According to r2SCAN+rVV10, InPtPdNa2 (#10) has a bulk elastic modulus of 53 GPa. According to r²SCAN, NbAlLi2O4 (#194) has a bulk elastic modulus of 161 GPa. According to r²SCAN, K2Mg5B4N8 (C2/c) has a bulk elastic modulus of 51 GPa. According to r²SCAN, Hg4Ti2Hf (#107) has a bulk elastic modulus of 103 GPa. According to r²SCAN, AuTa3 (#99) has a bulk elastic modulus of 207 GPa. At the r²SCAN level, K4Ce3O9 (#8) shows a bulk elastic modulus of 68 GPa. At the r²SCAN level, SnIrLaCa (#62) shows a bulk elastic modulus of 41 GPa. At the r²SCAN level, La2MnTaO6 (P21/c) shows a bulk elastic modulus of 160 GPa. According to r2SCAN+rVV10, Al16Sb19 (#146) has a bulk elastic modulus of 50 GPa. According to PBEsol, Ru2ScHo2Si3 (#63) has a bulk elastic modulus of 125 GPa. At the r²SCAN level, Ni3MgLi2O8 (#212) shows a bulk elastic modulus of 140 GPa. At the r2SCAN+rVV10 level, CdSiP2 (#33) shows a bulk elastic modulus of 85 GPa. Experimentally, CdSiP2 (chalcopyrite, I-42d) has a bulk modulus of 97 GPa. According to r2SCAN+rVV10, Sr3GeSe3S (#160) has a bulk elastic modulus of 43 GPa. According to r²SCAN, Sc2Fe3Co (P-43m) has a bulk elastic modulus of 128 GPa. At the r²SCAN level, Pr2Ti3O9 (P-3c1) shows a bulk elastic modulus of 190 GPa. According to r²SCAN, PaYAs3 (#129) has a bulk elastic modulus of 97 GPa. At the r²SCAN level, Ta2Hf2Ba2RbCsO12 (#115) shows a bulk elastic modulus of 175 GPa. According to r²SCAN, AlGaNi2Si (#156) has a bulk elastic modulus of 163 GPa. At the r2SCAN+rVV10 level, NaAs (#14) shows a bulk elastic modulus of 30 GPa. At the r2SCAN+rVV10 level, In2SiSe3 (#2) shows a bulk elastic modulus of 19 GPa. At the r²SCAN level, AlWFe2 (#225) shows a bulk elastic modulus of 187 GPa. At the r²SCAN level, SnTi2O6 (#162) shows a bulk elastic modulus of 222 GPa. At the r2SCAN+rVV10 level, Al9InMg5Te20 (#82) shows a bulk elastic modulus of 32 GPa. At the r²SCAN level, Ca4TiSnGe4F30 (R-3) shows a bulk elastic modulus of 11 GPa. According to r2SCAN+rVV10, MoWCsO6F (#1) has a bulk elastic modulus of 47 GPa. According to r²SCAN, Ta7SnO (I-4m2) has a bulk elastic modulus of 213 GPa. At the r²SCAN level, Nb5N6 (P63/mcm) shows a bulk elastic modulus of 288 GPa. According to r²SCAN, NbWSi (P-62m) has a bulk elastic modulus of 244 GPa. At the r²SCAN level, layered perovskite Ti2Ca3O7 shows a bulk elastic modulus of 156 GPa. According to PBEsol, Ag3Sr4As4 (#194) has a bulk elastic modulus of 51 GPa. At the r²SCAN level, InScLi2O4 (#119) shows a bulk elastic modulus of 114 GPa. At the r²SCAN level, NaSr3SiS3 (Pban) shows a bulk elastic modulus of 43 GPa.